DFT results

## K2CaMgF6 in Fm-3m
MVS results
m$_{e}$*: 0.55 m_0

## MgScPdCu in F$\bar{4}$3m
MACE-MPA-0 (machine-learned potential) results
atomic volume: 17.0 A^3/atom

## ordered Cd$_{0.5}$Hg$_{0.5}$Te in Pmn2$_{1}$, at 1 GPa
OFR2 results
calculated min. direct gap: 0.174 eV

## Hf$_{2}$NiS$_{4}$ in Cm
r2SCAN meta-GGA results
remark: doubtful: the gap is so narrow that the bands may be inverted
directionally averaged hole effective mass (harmonic mean): 0.473 m_0

## Hf$_{2}$NbBi in P4/mmm
HSE06 hybrid DFT results
remark: without LO-TO splitting
highest phonon wavenumber at q = 0 (without LO–TO splitting): 200 1/cm

## Rb5CuO2Te in P4/mmm
SevenNet-l3i5 (machine-learned potential) results
atomic volume: 33.7 A^3/atom

## Cs$_{2}$HgClBr$_{3}$ in Immm
PET-MAD-S 1.6 (machine-learned potential) results
formation enthalpy: -1.59 eV/atom

## Ag2CuSbTe4 in I-42m
PET-OMAD-S (machine-learned potential) results
atomic volume: 30.5 A^3/atom